Calculated properties

trigonal Hf2O6Sn [#164], same cell size and shape as Hf2TiO6; PBEsol; mean electron mass: 0.98 electron masses
trigonal HfO9Sr3Ti2 [#164]; mBJ; mean electron mass: 0.88 electron masses
trigonal CdMg2Se4Zn [#156]; PW91; mean electron mass: 0.13 electron masses
tetragonal zirconium oxysulfide, under biaxial strain of -3.6% in the (110) plane, other dimensions fixed; r2SCAN; mean electron mass: 0.39 electron masses
trigonal AlGa5N6 [#156], (0001) plane strained biaxially by -1%; PBEsol+D3(BJ); mean electron mass: 0.20 electron masses
Sc2InN3 [P-3m1], +2% biaxial strain in the (10-10) plane; PBEsol (remark: doubtful); mean electron mass: 0.50 electron masses
monoclinic Cd4HfO8Sn [#10]; TPSS; mean electron mass: 0.19 electron masses
orthorhombic Al3As3In2P2 [#44], same cell size and shape as Ga2Al3P2As3; PBEsol; mean electron mass: 0.31 electron masses
orthorhombic SrZrO3 (strontium zirconate) [#62], -3% [010] uniaxial strain; PBEsol; mean electron mass: 0.68 electron masses
2H-tungsten disulfide, -0.75% [11-20] uniaxial strain; GFN1-xTB (tight binding) (remark: doubtful: it relaxed to a cell whose proportions differ from the given one's by over 8%); mean electron mass: 0.85 electron masses
rhombohedral Li2NbS6Ta [#146], (0001) plane strained biaxially by +2%; r2SCAN; mean electron mass: 0.53 electron masses
h-BN [P63/mmc], +1.5% biaxial strain in the (0001) plane; rev-vdW-DF2; mean electron mass: 0.52 electron masses
monoclinic Al10AsP8Sb [#6]; PBE (remark: doubtful); mean electron mass: 0.33 electron masses
trigonal C6GeSi5 [#156], same cell size and shape as SnSi5C6; PBEsol; mean electron mass: 0.44 electron masses
trigonal Cd2MgO4Zn [#156]; r2SCAN; mean electron mass: 0.17 electron masses
tetragonal O4Sn3Zn [#99]; LDA; mean electron mass: 0.53 electron masses